First-principles data

- SiH₂I on the Si/Ti-terminated C54 TiSi₂(131) surface (a < b < c setting): rev-vdW-DF2 shortest Si-Ti distance (adsorbate Si, surface Ti) 2.53 angstrom, shortest H-Ti distance (adsorbate H, surface Ti) 1.95 angstrom, shortest I-Ti distance (adsorbate I, surface Ti) 2.82 angstrom, d_max(Si-H) within the adsorbate 1.60 angstrom, intramolecular Si–I bond length of the adsorbed species 2.90 angstrom
- SiH₃Br(ads) on TiSi(210) (Si-term., b < c < a): rev-vdW-DF2 shortest Si-Ti distance (adsorbate Si, surface Ti) 2.54 angstrom, shortest bond between an Si atom of the adsorbate and an Si atom of the surface 2.67 angstrom, shortest H-Ti distance (adsorbate H, surface Ti) 1.83 angstrom, shortest Br-Ti distance (adsorbate Br, surface Ti) 2.75 angstrom, d_max(Si-H) within the adsorbate 1.64 angstrom, intramolecular Si–Br bond length of the adsorbed species 2.51 angstrom